Simulation summary

When Sr2Ca4TeSeS4 (No. 5) is calculated with PET-MAD-S 1.6 (machine-learned potential), the bulk elastic modulus is 51 GPa.
We ran PET-OMat-S (machine-learned potential) on PdPtTe10 (No. 2) and found that its bulk elastic modulus is 37 GPa.
When La2PtSe (R-3m) is calculated with PBEsol, the bulk elastic modulus is 71 GPa.
When cobalt aluminide (No. 166) is calculated with PET-OMAD-S (machine-learned potential), the bulk elastic modulus is 180 GPa. Measurements on CoAl (CsCl type, Pm-3m) find a bulk modulus of 162 GPa.
When MgYNi2Bi2 (No. 164) is calculated with PBEsol, the bulk elastic modulus is 86 GPa.
We ran PBEsol on CuNiSn4 (No. 166) and found that its bulk elastic modulus is 84 GPa.
We ran PET-OMAD-S (machine-learned potential) on Zr2SnGeO8 (No. 65) and found that its bulk elastic modulus is 200 GPa.
When Cu5As (Cmmm) is calculated with r2SCAN, the bulk elastic modulus is 144 GPa.
We ran PBEsol on Sb2O2S (No. 58) and found that its bulk elastic modulus is 57 GPa.
We ran HSE06 on Ga3AlAsSb3 (P3m1) and found that its bulk elastic modulus is 57 GPa.
When half-Heusler LiMgBi (F-43m) is calculated with PET-OMAD-S (machine-learned potential), the bulk elastic modulus is 31 GPa.
We ran PET-OMat-S (machine-learned potential) on Cd5ZnSTe5 (No. 156) and found that its bulk elastic modulus is 37 GPa.
When BeZnSi2P4 (I-4) is calculated with PBEsol, the bulk elastic modulus is 95 GPa.
When PtGeSe2Te2 (No. 2) is calculated with rVV10, the bulk elastic modulus is 50 GPa.
When Hf6Nb2MoIn3 (No. 65) is calculated with r2SCAN, the bulk elastic modulus is 121 GPa.
When InAl2As2Sb (Pm) is calculated with PBEsol, the bulk elastic modulus is 59 GPa.
When Ba2CaB2S6 (No. 12) is calculated with SevenNet-l3i5+D3(BJ) (machine-learned potential), the bulk elastic modulus is 43 GPa.
We ran MACE-MPA-0 (machine-learned potential) on AgAlGeSeS3 (No. 1) and found that its bulk elastic modulus is 34 GPa.
When Ba3Al2MoO9 (P-3m1) is calculated with PET-MAD-S 1.6+D3(BJ) (machine-learned potential), the bulk elastic modulus is 151 GPa.
When Li3SbS3Te (No. 160) is calculated with SevenNet-0 (machine-learned potential), the bulk elastic modulus is 10 GPa.
We ran r2SCAN on CuGeAs2 (No. 122) and found that its bulk elastic modulus is 76 GPa.
When In2Ga3P4Sb (No. 160) is calculated with SOGGA, the bulk elastic modulus is 70 GPa.
We ran MACE-MPA-0 (machine-learned potential) on MgCdZn2Te4 (No. 160) and found that its bulk elastic modulus is 39 GPa.
We ran MACE-MPA-0 (machine-learned potential) on K2Bi2O5 (No. 1) and found that its bulk elastic modulus is 24 GPa.
When LaPt4Al3 (No. 166) is calculated with PET-OMat-S (machine-learned potential), the bulk elastic modulus is 129 GPa.
When RhCo2Sn (No. 123) is calculated with PBEsol, the bulk elastic modulus is 193 GPa.
When Ag2HgHfSTe3 (No. 8) is calculated with PBEsol, the bulk elastic modulus is 32 GPa.
We ran r2SCAN on Zr3NbN4 (Pm-3m) and found that its bulk elastic modulus is 276 GPa.
We ran PET-OMAD-S (machine-learned potential) on CdSnAsSb (No. 24) and found that its bulk elastic modulus is 45 GPa.
We ran PBEsol on Mg2Zn3CdSe6 (No. 1) and found that its bulk elastic modulus is 56 GPa.
When HfZrCr2Mo2 (No. 44) is calculated with PET-OMat-S (machine-learned potential), the bulk elastic modulus is 177 GPa.
When Ti2CO (No. 160) is calculated with PET-OMAD-S (machine-learned potential), the bulk elastic modulus is 229 GPa.